Computed values

Q: What does AM05 give for Cu₃CoMo₄Nb₄Ti₄ (space group P4̄3m) (remark: doubtful: it includes the strain energy of another functional's geometry)?
A: The energy of mixing from TiNbMoCo and TiNbMoCu in the F-43m structure is 9.892 meV/atom.